First-principles data

hydroxyl-terminated α-Al2O3(0001), 15.3 bridging OH per nm², reaction O-H* + HfI4 → O-HfI3* + HI (first ligand exchange), surface supercell of 1.37 nm² by ωB97M-V//r²SCAN+rVV10 (remark: r2SCAN+rVV10 missed its lab check on barriers; a lower path may exist; a more strongly bound state lies off this path) → activation barrier (from the adsorbed state) 1.30 eV
Cu (copper) in Fm-3m, Ru solute atom at the (111) surface, unreconstructed vicinal (332) surface, close-packed B-type steps (triangular microfacet), terrace width 11.7 Å, Ru adatom on the terrace, one per 7.6 Å of step length by PBEsol → magnetic moment of Ru 1.9 μB
the gas-phase reaction SiH3(NEt2) → SiH4 + EtN=CHMe by PBE0-D3(BJ) (remark: not checked against measurements) → reaction enthalpy at 298 K 119.0 kJ/mol, reaction entropy at 298 K and 1 bar 147 J/(mol K)
amorphous InGaZnO_x (In/Ga/Zn molar ratio 3/1/2), O atom (bonded to 2 In and 1 Ga; 3.07 Å from the defect) at interstitial H (charge -1; as a hydroxyl; nearest metals In at 2.6 Å, In at 2.7 Å, In at 3.0 Å, In at 3.0 Å and In at 3.1 Å) by r2SCAN (remark: not checked against measurements; a learned potential made the glass; the structure isn't a minimum in HSE06; it may ionize in a larger cell; metals trap two of the electrons, and in HSE06 such forms are almost never as stable as charge +1; includes a lasting rearrangement of the glass; without the cell's charged background, about 0.2 eV higher per unit of positive charge; with the core hole its sign may differ) → initial-state O 1s binding-energy shift (relative to its element's mean in the defect-free film) 0.18 eV, initial-state O 1s binding-energy shift (relative to the same atom without the defect) -0.01 eV
isolated Rh atom adsorbed on the bare Ta termination of θ-TaN(0001) by rev-vdW-DF2 → distance to the nearest Ta atom (at its lowest site) 2.52 Å, height above the clean surface's outermost atom (at its lowest site) 1.88 Å, Bader charge (at its lowest site) -0.84 e, magnitude of its Hirshfeld spin moment (at its lowest site) 0.00 μB
unimolecular decomposition of CH3CHF(g) to CH3CH(g) and F(g), parent molecule: 1-fluoroethyl radical by CCSD(T)//ωB97X-D3(BJ) (remark: not checked against measurements; a ground state's spin is unsure) → bond dissociation energy at 0 K 5.16 eV
the aqueous cleavage of the Ga-O bond of Ga(OH)2(H2O)-OZn(OH)(H2O)2 (a cluster model of an oxide of In, Ga, Zn or Sn, such as IGZO or ITO) by H3PO4, 3 further explicit waters, etchant at 1 mol/L, a path on which the metal first binds the new group by ωB97M-V/SMD//B3LYP-D4 (remark: this method missed its lab check; the metal has fewer neighbors than in many solids, so may react far more easily than its film; the metal may hold too few waters; ωB97M-V's barriers on metals are below measured ones; forms with a further bridge, which can be much lower, were left out) → gas-phase electronic part of the Gibbs energy barrier at 25 °C -14.1 kJ/mol, continuum solvation part of the Gibbs energy barrier at 25 °C 61.7 kJ/mol, zero-point part of the Gibbs energy barrier at 25 °C -2.6 kJ/mol, thermal enthalpy part of the Gibbs energy barrier at 25 °C -1.2 kJ/mol, entropic (-TΔS) part of the Gibbs energy barrier at 25 °C 1.3 kJ/mol
gas-phase reaction LaMeCl2 → LaCl2 + Me by a collision-limit estimate on ωB97M-V//PBE0-D3(BJ) (remark: not checked against measurements) → log10 of an upper bound on the high-pressure rate constant in s⁻¹ (200 °C) -14.5, log10 of an upper bound on the high-pressure rate constant in s⁻¹ (300 °C) -9.0, log10 of an upper bound on the high-pressure rate constant in s⁻¹ (400 °C) -5.2
an isolated pair of neutral Be and Sn atoms, lowest electronic state found, head-on collision, by centre-of-mass energy by scalar-relativistic r²SCAN (remark: not checked against measurements) → distance of closest approach (at 1 eV) 1.755 Å, distance of closest approach (at 3 eV) 1.627 Å, distance of closest approach (at 10 eV) 1.379 Å, distance of closest approach (at 30 eV) 1.089 Å, distance of closest approach (at 100 eV) 0.803 Å, distance of closest approach (at 300 eV) 0.582 Å
beta-silicon nitride, antimony-for-nitrogen substitution (Sb_N), N site surrounded by 3 Si atoms averaging 1.74 Å away, m_tot(q = +3) = 1 μB, m_tot(q = +2) = 0 μB, q = +2 not in its ground-state configuration by HISS (remark: it has rearranged away from the named sites; such values missed their lab check) → emission width at 0 K (electron capture at charge +3) 0.54 eV
an adlayer of atomic I on Si-terminated tetragonal WSi2(112), 1.24 nm² cell by rev-vdW-DF2 → work function (0.8 per nm²) 4.84 eV, mean Bader charge per adsorbate (0.8 per nm²) -0.46 e, work function (1.6 per nm²) 4.98 eV, mean Bader charge per adsorbate (1.6 per nm²) -0.45 e, work function (3.2 per nm²) 5.20 eV, mean Bader charge per adsorbate (3.2 per nm²) -0.43 e
ZrO2:(In,Ta) in the polar Pca2₁ phase, on 6.25% and 6.25% of cation sites respectively, stress-free, single Zr28In2Ta2O64 special quasirandom structure, collective polarization reversal through the nonpolar tetragonal intermediate by r²SCAN+rVV10 → mean travel of the anions relative to the cations 0.572 Å, effective charge of an anion over its travel -1.97 e